Simulation summary

1. [WO<sub>4</sub>]2- + C<sub>6</sub>H<sub>8</sub>O<sub>7</sub> = [WO<sub>2</sub>(C<sub>6</sub>H<sub>5</sub>O<sub>7</sub>)(OH)]2- + H<sub>2</sub>O (aqueous), ligand, in any protonation state: citrate: ωB97M-V/SMD//B3LYP-D4 with 12 explicit outer waters (remark: not checked against measurements, and ωB97M-V/SMD's mean absolute error on binding constants is 1.8 log units) common logarithm of the reaction equilibrium constant at 25 °C 9.9, standard-state reaction Gibbs free energy (25 °C) -56.4 kJ mol⁻¹
2. clean (001)-oriented C54 TiSi<sub>2</sub> surface, Ta atom (bonded to 5 Cl, and to 2 Si and 2 Ti of the surface) of intact adsorbed TaCl5, at a coverage of 0.64/nm²: PBEsol ΔSCF on r2SCAN+rVV10 geometries (remark: not checked against measurements; the thin slab distorts; the surface is metastable, as it has a lower form; at best metastable, as a reacted form is lower; less sure for a transition metal in a compound) XPS chemical shift of Ta 4f7/2 vs. Ta bonded to 5 Cl in TaCl<sub>5</sub>(g) (adsorbate-free surface work function added) -5.98 eV